Simulation summary

| Compound | Space group | Method | Bulk modulus [GPa] |
|---|---|---|---|
| V14MoIr | P4/mmm | DFT (r2SCAN) | 201 |